DFT results

cubic TiVRuSn (space group F4̄3m, cubic)
functional: r²SCAN
formation enthalpy: -0.50 eV/atom